Simulation summary

With HSE06@PBE, we obtain for a (100) film of HfO2 (about 8 Å thick, with S for the outermost O) an ionization energy of 7.22 eV.

Calculations on the (10-10) surface of PdAu [R-3m] (6.5 Å film) with PET-OMAD-S (machine-learned potential) yield a surface energy of 1.51 J/m2.